Mg<sub>3</sub>ScO<sub>4</sub> (Pm-3m) by r2SCAN, for the best-conducting or the mean polarisation → energy of the lowest plasmon for the best-conducting or the mean polarisation 2.22 eV
MgTi<sub>4</sub>O<sub>3</sub> (R-3m) by r2SCAN, for the best-conducting or the mean polarisation (remark: above a zero of ε1 at 0.53 eV that is too damped to count) → energy of the lowest plasmon for the best-conducting or the mean polarisation 6.64 eV
Mg8Ti3TaCO7N4 (P3m1) by r2SCAN, for the best-conducting or the mean polarisation → energy of the lowest plasmon for the best-conducting or the mean polarisation 1.79 eV
Mg<sub>5</sub>SiSb (P4/mmm) by r2SCAN, for the best-conducting or the mean polarisation → energy of the lowest plasmon for the best-conducting or the mean polarisation 13.18 eV
Ga (P4<sub>2</sub>/mnm) by r2SCAN, for the best-conducting or the mean polarisation → energy of the lowest plasmon for the best-conducting or the mean polarisation 12.78 eV
TiSCl (Pmmn), wavelength: 633, thickness: 10 by r2SCAN, for the best-conducting or the mean polarisation → energy of the lowest plasmon for the best-conducting or the mean polarisation 1.85 eV
Al5SiAs4 (I-4) by r2SCAN, for the best-conducting or the mean polarisation → energy of the lowest plasmon for the best-conducting or the mean polarisation 1.24 eV
LiMg<sub>3</sub>Pd<sub>3</sub>GeSb<sub>2</sub> (Imm2) by r2SCAN+rVV10, for the best-conducting or the mean polarisation → energy of the lowest plasmon for the best-conducting or the mean polarisation 2.06 eV